Relaxed structures from a DFT study of O on Sb's site at the Al core of the 90° Shockley partial in AlSb (F-43m)

They can include metastable forms and reference structures, such as a clean host or a free molecule. Learned potentials proposed many of the starting structures, and made any amorphous part.

The defect in the dipole's cell (Al288OSb287, charge +1), relaxed in r2SCAN:
576
Lattice="21.3824 -21.4636 0.0156 23.9224 21.4636 -0.0279 0 0 17.4789" pbc="T T T"
Sb 22.253 -18.333 0.017
Al 24.754 -17.433 0.021
Sb 24.641 -14.757 0.013
Sb 17.073 -14.733 0.022
Al 19.604 -13.841 0.019
Al 27.134 -13.833 0.012
Sb 11.958 -11.154 0.039
Sb 19.564 -11.159 0.018
Sb 27.098 -11.169 0.006
Al 22.093 -10.277 0.011
Al 14.484 -10.206 0.035
Sb 22.125 -7.597 0.013
Sb 29.625 -7.641 0.002
Sb 14.503 -7.491 0.043
Al 32.131 -6.762 0.022
Al 9.366 -6.667 0.034
Al 17.075 -6.666 0.025
Al 24.652 -6.706 0.006
Sb 32.188 -4.084 0.022
Sb 9.267 -3.99 0.038
Sb 17.198 -3.982 0.03
Sb 24.779 -4.025 0.004
Al 4.163 -3.12 0.022
Al 19.776 -3.116 0.015
Al 27.31 -3.125 -0.006
Sb 20.131 -0.45 0.013
Al 8.585 0.444 0.035
Al 1.216 0.457 0.023
Al 22.676 0.468 -0.004
Sb 23.042 3.13 -0.008
Sb 38.59 3.096 0.018
Al 25.581 4.041 -0.003
Al 41.114 4.05 -0.004
Sb 25.699 6.717 0
Sb 33.333 6.661 0.043
Sb 18.235 6.785 -0.006
Al 20.737 7.646 -0.006
Al 28.234 7.605 0.009
Al 35.876 7.595 0.013
Sb 20.739 10.305 0.004
Sb 28.27 10.286 0.007
Al 15.721 11.128 0.023
Al 23.242 11.201 -0.002
Al 30.802 11.181 0.024
Sb 23.188 13.873 -0.004
Sb 30.767 13.866 0.009
Al 18.181 14.679 -0.009
Al 25.698 14.766 -0.004
Sb 25.572 17.441 -0.015
Al 20.54 18.32 -0.015
Sb 3.763 -0.454 0.082
Al 15.232 0.773 0.052
Al 33.31 3.955 0.094
Sb 15.689 13.785 0.073
Al 34.708 -3.28 0.216
Al 12.745 1.053 0.487
Sb 35.24 -0.669 0.735
Sb 37.884 -0.661 1.936
Sb 31.34 -0.505 2.129
Al 26.474 0.464 2.105
Sb 11.994 3.078 2.078
Al 14.406 4.163 2.09
Al 9.497 7.584 2.136
Sb 18.489 -18.313 2.199
Al 21.004 -17.414 2.202
Sb 28.381 -14.75 2.179
Sb 20.876 -14.741 2.199
Al 15.756 -13.873 2.205
Al 23.391 -13.854 2.195
Sb 15.747 -11.166 2.204
Sb 23.347 -11.179 2.192
Sb 30.842 -11.22 2.174
Al 33.348 -10.367 2.181
Al 18.29 -10.269 2.205
Al 25.858 -10.286 2.192
Al 10.698 -10.211 2.228
Sb 33.335 -7.719 2.187
Sb 18.327 -7.576 2.211
Sb 25.883 -7.612 2.188
Sb 10.698 -7.491 2.227
Al 20.874 -6.7 2.199
Al 28.397 -6.739 2.182
Al 13.218 -6.477 2.203
Sb 28.493 -4.059 2.18
Sb 5.474 -4.001 2.216
Sb 21.007 -4.017 2.203
Sb 13.227 -3.713 2.192
Al 38.252 -3.304 2.193
Al 31 -3.182 2.201
Al 15.893 -3.064 2.189
Al 23.555 -3.115 2.185
Sb 16.363 -0.401 2.186
Sb 23.908 -0.447 2.164
Al 5.075 0.453 2.243
Al 18.949 0.482 2.205
Al 42.787 0.482 2.156
Sb 4.623 3.114 2.186
Sb 19.313 3.143 2.18
Sb 26.847 3.128 2.17
Al 37.186 3.905 2.2
Al 21.833 4.038 2.182
Al 29.426 4.004 2.182
Al 7.095 4.051 2.163
Sb 37.137 6.625 2.188
Sb 21.939 6.713 2.183
Sb 29.514 6.694 2.188
Sb 14.462 6.8 2.171
Al 16.977 7.623 2.18
Al 24.454 7.62 2.186
Al 32.068 7.575 2.236
Sb 16.976 10.275 2.204
Sb 24.487 10.298 2.187
Sb 32.096 10.285 2.211
Al 19.475 11.17 2.189
Al 27.008 11.196 2.19
Sb 19.426 13.836 2.191
Sb 26.973 13.876 2.186
Al 21.919 14.748 2.182
Al 29.496 14.783 2.197
Sb 21.793 17.42 2.171
Al 24.281 18.334 2.169
Sb 23.923 21.006 2.173
Al 35.827 -6.861 2.301
Al 8.001 -3.065 2.267
Sb 34.539 3.039 2.327
Sb 35.788 -4.209 2.428
Sb 7.665 -0.395 2.374
Al 33.786 0.459 2.66
Al 38.897 0.462 4.238
Sb 27.589 -0.463 4.328
Sb 41.482 -0.456 4.278
Al 30.094 0.461 4.257
Sb 15.618 3.325 4.322
Al 10.794 4.016 4.345
Al 41.108 4.04 4.348
Sb 10.758 6.688 4.297
Al 20.539 18.339 4.349
Sb 22.261 -18.33 4.384
Al 24.763 -17.434 4.384
Sb 24.636 -14.764 4.378
Sb 17.069 -14.744 4.383
Al 19.601 -13.852 4.382
Al 27.138 -13.878 4.373
Sb 11.959 -11.175 4.4
Sb 19.566 -11.171 4.381
Sb 27.083 -11.212 4.371
Al 29.59 -10.352 4.358
Al 22.094 -10.286 4.377
Al 14.482 -10.212 4.376
Sb 29.578 -7.695 4.366
Sb 22.13 -7.607 4.375
Sb 14.493 -7.495 4.365
Al 32.092 -6.901 4.372
Al 24.652 -6.709 4.37
Al 17.059 -6.645 4.388
Al 9.434 -6.531 4.416
Sb 32.086 -4.264 4.362
Sb 39.476 -4.1 4.406
Sb 24.776 -4.032 4.364
Sb 17.153 -3.948 4.394
Sb 9.455 -3.808 4.429
Al 4.136 -3.133 4.392
Al 19.749 -3.103 4.379
Al 27.3 -3.137 4.361
Sb 3.77 -0.463 4.377
Sb 20.104 -0.434 4.416
Al 1.247 0.465 4.358
Al 22.687 0.465 4.368
Sb 23.053 3.128 4.365
Sb 30.671 3.093 4.393
Sb 38.565 3.122 4.365
Sb 8.295 3.189 4.364
Al 25.594 4.036 4.357
Al 18.158 4.104 4.364
Sb 33.327 6.646 4.447
Sb 25.712 6.718 4.365
Sb 18.204 6.755 4.374
Al 13.223 7.634 4.361
Al 20.714 7.621 4.368
Al 28.248 7.618 4.368
Al 35.875 7.574 4.381
Sb 13.21 10.28 4.368
Sb 20.725 10.284 4.37
Sb 28.293 10.308 4.371
Al 15.727 11.108 4.401
Al 23.228 11.187 4.372
Al 30.827 11.228 4.386
Sb 15.708 13.756 4.446
Sb 23.177 13.859 4.368
Sb 30.828 13.932 4.378
Al 18.18 14.695 4.387
Al 25.685 14.754 4.367
Sb 25.553 17.427 4.357
Al 12.064 -2.749 4.487
Al 15.692 0.722 4.454
Al 33.295 3.939 4.512
Al 34.505 -3.307 4.606
Al 8.888 0.586 4.611
O 12.191 -1.06 4.763
Sb 34.003 -0.684 5.144
Al 11.263 0.123 5.609
Sb 31.346 -0.677 6.309
Sb 12.011 2.848 6.382
Sb 30.844 -11.222 6.537
Sb 21.017 -4.022 6.548
Al 30.952 -3.308 6.535
Al 23.563 -3.119 6.549
Sb 23.915 -0.453 6.542
Sb 37.893 -0.508 6.474
Al 26.448 0.478 6.529
Al 42.767 0.468 6.467
Al 21.819 4.025 6.548
Al 14.363 4.054 6.546
Sb 14.44 6.716 6.534
Al 9.508 7.576 6.489
Sb 21.795 17.43 6.538
Al 24.286 18.343 6.541
Sb 23.944 21.019 6.509
Sb 18.465 -18.325 6.564
Al 20.989 -17.428 6.568
Sb 20.864 -14.751 6.57
Sb 28.383 -14.747 6.562
Al 23.382 -13.867 6.565
Al 15.799 -13.829 6.568
Sb 23.335 -11.191 6.564
Sb 15.767 -11.138 6.555
Al 18.306 -10.258 6.562
Al 25.847 -10.302 6.552
Al 33.341 -10.339 6.57
Al 10.692 -10.235 6.586
Sb 33.33 -7.689 6.582
Sb 18.341 -7.574 6.555
Sb 25.863 -7.632 6.556
Sb 10.695 -7.526 6.588
Al 35.834 -6.852 6.639
Al 28.378 -6.779 6.554
Al 20.885 -6.7 6.556
Al 13.243 -6.603 6.578
Sb 28.442 -4.112 6.553
Sb 5.443 -4.031 6.575
Sb 13.282 -3.907 6.597
Al 38.213 -3.19 6.568
Al 7.954 -3.077 6.574
Al 15.88 -3.072 6.602
Sb 7.414 -0.44 6.611
Al 4.916 0.45 6.588
Al 18.831 0.471 6.605
Sb 4.617 3.124 6.554
Sb 19.29 3.126 6.556
Sb 26.826 3.139 6.551
Al 29.388 4.032 6.552
Al 37.281 4.026 6.585
Al 7.098 4.052 6.564
Sb 21.933 6.702 6.552
Sb 29.498 6.713 6.562
Sb 37.195 6.711 6.564
Al 16.948 7.588 6.567
Al 24.451 7.605 6.55
Al 32.047 7.597 6.603
Sb 16.966 10.247 6.585
Sb 24.482 10.283 6.553
Sb 32.083 10.294 6.577
Al 19.469 11.142 6.558
Al 27.003 11.179 6.556
Sb 19.435 13.806 6.557
Sb 26.96 13.858 6.551
Al 21.918 14.752 6.551
Al 29.481 14.759 6.557
Sb 35.8 -4.199 6.719
Sb 34.744 3.091 6.702
Sb 16.177 -0.379 6.777
Al 35.465 0.503 7.024
Sb 11.132 -0.482 8.318
Al 10.824 3.974 8.543
Sb 27.76 -0.461 8.65
Al 30.353 0.455 8.61
Al 39.143 0.452 8.607
Sb 10.747 6.654 8.645
Sb 24.643 -14.758 8.748
Al 27.136 -13.834 8.73
Sb 27.097 -11.169 8.737
Al 22.091 -10.277 8.748
Al 29.615 -10.316 8.723
Sb 14.535 -7.569 8.732
Sb 22.124 -7.597 8.747
Sb 29.625 -7.643 8.739
Al 17.085 -6.685 8.746
Al 24.651 -6.706 8.742
Sb 39.468 -4.125 8.726
Sb 17.215 -4.002 8.737
Sb 24.778 -4.024 8.738
Al 11.781 -3.06 8.701
Al 19.784 -3.125 8.738
Al 27.308 -3.124 8.732
Sb 20.158 -0.461 8.719
Sb 41.647 -0.462 8.688
Al 22.691 0.465 8.709
Sb 8.339 3.102 8.717
Sb 23.043 3.128 8.735
Sb 30.703 3.112 8.709
Sb 15.657 3.281 8.725
Al 25.58 4.039 8.736
Al 41.113 4.049 8.735
Al 18.147 4.101 8.743
Sb 25.697 6.714 8.741
Sb 18.217 6.75 8.746
Al 13.215 7.601 8.712
Al 20.718 7.627 8.739
Al 28.232 7.601 8.75
Sb 13.212 10.25 8.724
Sb 20.731 10.291 8.745
Sb 28.265 10.281 8.747
Al 23.234 11.193 8.738
Sb 23.184 13.867 8.736
Sb 30.76 13.855 8.75
Al 18.178 14.677 8.733
Al 25.694 14.764 8.737
Sb 25.569 17.439 8.729
Al 20.539 18.32 8.726
Sb 22.255 -18.332 8.753
Al 24.758 -17.434 8.752
Sb 17.071 -14.734 8.758
Al 19.602 -13.842 8.756
Sb 11.958 -11.17 8.775
Sb 19.562 -11.16 8.753
Al 14.497 -10.26 8.752
Al 32.129 -6.762 8.759
Al 9.358 -6.68 8.775
Sb 32.187 -4.084 8.761
Sb 9.258 -4.008 8.775
Al 4.159 -3.12 8.767
Sb 3.782 -0.451 8.811
Al 8.657 0.414 8.787
Al 1.229 0.458 8.756
Sb 38.588 3.096 8.757
Al 33.308 3.95 8.832
Sb 33.331 6.654 8.781
Al 35.874 7.584 8.75
Al 15.715 11.121 8.768
Al 30.796 11.173 8.764
Sb 15.687 13.78 8.814
Al 34.706 -3.28 8.955
Al 15.078 0.711 9.061
Sb 35.238 -0.668 9.475
Al 12.717 0.635 10.127
Sb 37.883 -0.659 10.675
Sb 13.32 -3.915 10.811
Al 26.48 0.462 10.838
Sb 11.959 3.145 10.792
Al 9.507 7.566 10.833
Sb 18.489 -18.309 10.939
Al 21.006 -17.411 10.939
Sb 20.875 -14.737 10.938
Sb 28.378 -14.732 10.902
Al 15.757 -13.88 10.947
Al 23.392 -13.852 10.931
Sb 15.75 -11.178 10.946
Sb 23.344 -11.176 10.931
Sb 30.844 -11.233 10.896
Al 33.345 -10.362 10.917
Al 18.291 -10.274 10.942
Al 25.857 -10.285 10.926
Sb 33.332 -7.716 10.925
Sb 18.329 -7.583 10.945
Sb 25.879 -7.611 10.927
Al 20.875 -6.702 10.935
Al 28.395 -6.74 10.92
Al 13.259 -6.613 10.888
Sb 28.488 -4.059 10.919
Sb 21.01 -4.02 10.935
Al 38.25 -3.302 10.932
Al 30.996 -3.182 10.94
Al 15.956 -3.07 10.908
Al 23.557 -3.116 10.92
Sb 31.332 -0.505 10.869
Sb 23.919 -0.449 10.887
Al 19.048 0.455 10.942
Al 42.787 0.486 10.892
Sb 4.625 3.117 10.918
Sb 19.315 3.125 10.92
Sb 26.851 3.126 10.907
Al 37.185 3.902 10.94
Al 21.824 4.035 10.923
Al 29.427 4 10.92
Al 7.09 4.076 10.865
Al 14.391 4.155 10.878
Sb 37.136 6.621 10.928
Sb 21.938 6.708 10.923
Sb 29.513 6.689 10.927
Sb 14.459 6.795 10.915
Al 16.97 7.616 10.928
Al 24.452 7.619 10.926
Sb 16.977 10.269 10.946
Sb 24.485 10.296 10.926
Sb 32.092 10.273 10.949
Al 19.473 11.167 10.93
Al 27.006 11.196 10.93
Sb 19.426 13.833 10.931
Sb 26.973 13.876 10.926
Al 21.917 14.746 10.922
Al 29.497 14.783 10.935
Sb 21.791 17.419 10.912
Al 24.279 18.335 10.91
Sb 23.924 21.008 10.903
Al 10.694 -10.232 10.965
Sb 10.702 -7.521 10.957
Al 35.825 -6.859 11.039
Sb 5.479 -3.999 10.959
Al 8.007 -3.056 10.991
Sb 16.557 -0.449 10.951
Al 5.079 0.457 10.98
Al 32.067 7.566 10.976
Sb 7.668 -0.384 11.118
Sb 34.537 3.037 11.067
Sb 35.787 -4.207 11.168
Al 33.781 0.458 11.399
Sb 12.796 -0.427 12.653
Al 12.157 -3.012 13.041
Sb 41.484 -0.453 13.015
Al 30.087 0.46 12.999
Al 38.899 0.464 12.977
Sb 15.576 3.126 13.033
Al 10.757 4.082 13.012
Sb 10.742 6.74 13.036
Sb 22.262 -18.327 13.122
Al 24.766 -17.429 13.118
Sb 24.637 -14.76 13.115
Sb 17.067 -14.737 13.132
Al 27.138 -13.871 13.104
Al 19.601 -13.847 13.124
Sb 11.961 -11.181 13.141
Sb 19.562 -11.166 13.126
Sb 27.082 -11.206 13.107
Al 29.594 -10.36 13.086
Al 22.092 -10.282 13.118
Al 14.488 -10.227 13.126
Sb 29.578 -7.701 13.101
Sb 22.124 -7.603 13.119
Sb 14.505 -7.518 13.111
Al 32.09 -6.898 13.111
Al 17.069 -6.659 13.13
Al 24.648 -6.709 13.112
Al 9.449 -6.54 13.144
Sb 32.083 -4.262 13.102
Sb 39.476 -4.097 13.145
Sb 17.174 -3.97 13.132
Sb 24.77 -4.03 13.108
Sb 9.474 -3.806 13.149
Al 4.135 -3.131 13.129
Al 19.766 -3.107 13.119
Al 27.295 -3.138 13.102
Sb 3.755 -0.462 13.103
Sb 27.58 -0.462 13.072
Al 15.285 0.447 13.093
Al 1.236 0.467 13.091
Al 22.74 0.461 13.111
Sb 23.067 3.129 13.097
Sb 30.67 3.091 13.133
Sb 38.566 3.125 13.106
Sb 8.249 3.265 13.097
Al 18.077 4.025 13.092
Al 25.602 4.039 13.094
Al 41.109 4.045 13.091
Sb 18.183 6.694 13.107
Sb 25.717 6.72 13.102
Al 20.689 7.594 13.105
Al 28.252 7.62 13.107
Al 35.875 7.571 13.122
Al 13.221 7.651 13.09
Sb 13.209 10.295 13.106
Sb 20.716 10.263 13.108
Sb 28.296 10.31 13.109
Al 15.728 11.115 13.137
Al 23.22 11.177 13.111
Al 30.831 11.228 13.123
Sb 23.174 13.851 13.107
Sb 30.836 13.934 13.113
Al 18.181 14.698 13.125
Al 25.682 14.751 13.107
Sb 25.552 17.425 13.096
Al 20.539 18.342 13.088
Sb 20.193 -0.449 13.154
Sb 33.327 6.643 13.188
Sb 15.709 13.762 13.184
Al 34.502 -3.305 13.345
Al 33.294 3.937 13.253
Al 8.762 0.666 13.379
Sb 33.999 -0.682 13.884
Al 11.13 0.617 14.414
Sb 31.342 -0.677 15.051
Sb 37.895 -0.505 15.213
Al 42.766 0.469 15.207
Sb 11.953 3.103 15.204
Al 14.426 4.069 15.214
Al 9.495 7.597 15.233
Sb 23.941 21.02 15.247
Sb 18.467 -18.323 15.304
Al 20.991 -17.425 15.308
Sb 20.866 -14.749 15.31
Sb 28.37 -14.719 15.31
Al 23.385 -13.865 15.305
Al 15.797 -13.815 15.32
Sb 23.336 -11.189 15.304
Sb 30.84 -11.206 15.281
Sb 15.76 -11.119 15.321
Al 18.305 -10.252 15.312
Al 25.849 -10.303 15.295
Al 33.341 -10.332 15.308
Al 10.697 -10.229 15.324
Sb 33.33 -7.682 15.321
Sb 18.335 -7.568 15.313
Sb 25.862 -7.632 15.298
Sb 10.705 -7.516 15.326
Al 28.38 -6.783 15.292
Al 20.881 -6.696 15.306
Al 13.255 -6.589 15.315
Sb 28.441 -4.114 15.293
Sb 5.458 -4.028 15.305
Sb 21.012 -4.018 15.303
Sb 13.314 -3.879 15.319
Al 30.951 -3.309 15.276
Al 38.214 -3.187 15.307
Al 7.971 -3.064 15.31
Al 15.932 -3.053 15.34
Al 23.56 -3.118 15.297
Sb 23.918 -0.452 15.31
Al 4.861 0.452 15.328
Al 18.909 0.467 15.314
Al 26.45 0.479 15.283
Sb 4.605 3.13 15.298
Sb 19.31 3.126 15.272
Sb 26.828 3.14 15.292
Al 21.829 4.029 15.275
Al 29.389 4.034 15.292
Al 37.282 4.029 15.327
Al 7.073 4.089 15.31
Sb 14.446 6.729 15.256
Sb 21.938 6.705 15.286
Sb 29.5 6.715 15.301
Sb 37.195 6.715 15.307
Al 16.955 7.595 15.287
Al 24.455 7.609 15.286
Al 32.05 7.601 15.343
Sb 16.97 10.253 15.318
Sb 24.486 10.286 15.292
Sb 32.088 10.299 15.316
Al 19.472 11.145 15.293
Al 27.007 11.182 15.293
Sb 19.437 13.808 15.294
Sb 26.965 13.861 15.289
Al 21.919 14.753 15.289
Al 29.488 14.761 15.291
Sb 21.795 17.431 15.276
Al 24.285 18.344 15.279
Al 35.835 -6.848 15.377
Sb 7.345 -0.443 15.355
Sb 16.331 -0.388 15.384
Sb 34.745 3.093 15.442
Sb 35.8 -4.196 15.457
Al 35.466 0.504 15.763
Sb 11.005 -0.531 16.893
Al 39.145 0.453 17.347
Al 11.8 -3.054 17.42
Sb 27.762 -0.461 17.399
Sb 41.648 -0.462 17.428
Al 30.355 0.457 17.353
Sb 15.723 3.358 17.423
Al 10.779 4.079 17.396
Sb 10.736 6.732 17.419
Al 13.23 7.612 17.443
Al 29.614 -10.313 17.472
Sb 39.469 -4.124 17.464
Sb 8.322 3.127 17.462
Sb 30.704 3.115 17.451
Al 18.215 4.144 17.458
Sb 13.218 10.258 17.46
